{"compound": "Tl/InAlP₂(001)", "method": "DFT (r2SCAN)", "specific interfacial energy [J m-2]": 0.77}
{"compound": "Ti/Cd₂SeTe(001)", "method": "DFT (r2SCAN)", "specific interfacial energy [J m-2]": -0.76}
{"compound": "CaSi/Si(001), with interfacial As", "method": "DFT (r2SCAN)", "specific interfacial energy [J m-2]": 0.40}
{"compound": "Ni₂In/AlGaN₂(101̄0)", "method": "DFT (r2SCAN)", "specific interfacial energy [J m-2]": 1.45}
{"compound": "VIr/Ge(001)", "method": "DFT (r2SCAN)", "specific interfacial energy [J m-2]": 1.13}
{"compound": "PdTe₂/β-Ga₂O₃(001)", "method": "DFT (r2SCAN)", "specific interfacial energy [J m-2]": 1.69}
{"compound": "CaSi/CdTe(110)", "method": "DFT (r2SCAN)", "specific interfacial energy [J m-2]": -0.87}
{"compound": "FeB4 on ZnO(10-10)", "method": "DFT (r2SCAN)", "specific interfacial energy [J m-2]": 1.77}
{"compound": "Hf3Rh5 on InGaP2(110)", "method": "DFT (r2SCAN)", "specific interfacial energy [J m-2]": 0.32}
{"compound": "V₃Pt/AlN(101̄0)", "method": "DFT (r2SCAN)", "specific interfacial energy [J m-2]": 1.82}
{"compound": "Pt₃Ga/Ge(001)", "method": "DFT (r2SCAN)", "specific interfacial energy [J m-2]": -0.07}
{"compound": "AuPb2 on β-Ga2O3(010)", "method": "DFT (r2SCAN)", "specific interfacial energy [J m-2]": 1.36}
{"compound": "HfSi/Ga₂AsP(110)", "method": "DFT (r2SCAN)", "specific interfacial energy [J m-2]": 0.61}
{"compound": "W5Si3 on O-terminated diamond(110)", "method": "DFT (r2SCAN)", "specific interfacial energy [J m-2]": -2.55}
{"compound": "ReO₃/3C-SiC(001)", "method": "DFT (r2SCAN)", "specific interfacial energy [J m-2]": -2.03}
{"compound": "TaPd₂/ZnO(0001̄)", "method": "DFT (r2SCAN)", "specific interfacial energy [J m-2]": -0.27}
{"compound": "PdSb2 on α-Ga2O3(0001)", "method": "DFT (r2SCAN)", "specific interfacial energy [J m-2]": 1.54}
{"compound": "YGa2 on ZnO(0001)", "method": "DFT (r2SCAN)", "specific interfacial energy [J m-2]": -2.55}
{"compound": "ScRh₃/c-BN(001)", "method": "DFT (r2SCAN)", "specific interfacial energy [J m-2]": 3.49}
{"compound": "ZrOs₂/ZnO(0001̄)", "method": "DFT (r2SCAN)", "specific interfacial energy [J m-2]": -1.92}
{"compound": "NiSb₂/InGaP₂(001)", "method": "DFT (r2SCAN)", "specific interfacial energy [J m-2]": 0.71}
{"compound": "Ba on GaSb(110)", "method": "DFT (r2SCAN)", "specific interfacial energy [J m-2]": -2.33}
{"compound": "CuAl₂/InAs(001)", "method": "DFT (r2SCAN)", "specific interfacial energy [J m-2]": 0.70}
{"compound": "LaRh₂/AlGaN₂(101̄0)", "method": "DFT (r2SCAN)", "specific interfacial energy [J m-2]": 0.96}